Simulation summary

According to B3LYP-D4/C-PCM, the aqueous cleavage of the Si-N bond of Si(OSi(OH)3)(OH)2-NHSiH3 (a cluster model of nitride with silica on it) by HF (3 additional explicit H₂O, etchant at 1 mol L⁻¹, associative reaction path) (remark: this method missed its lab check; ωB97M-V's Si-N barriers are far below those from measured etch rates) has a Gibbs energy rise at 25 °C (between the two points that set ωB97M-V's barrier) of 33.2 kJ/mol. According to B3LYP-D4/C-PCM, the aqueous oxidation of the Si-Si bond of SiF3-SiH3 (a cluster model of silicon) by HO2⁻ (3 further explicit waters, etchant at 1 mol/L, multistep oxidation) (remark: this method missed its lab check) has a Gibbs energy rise at 25 °C (between the two points that set ωB97M-V's barrier) of 62.8 kJ/mol.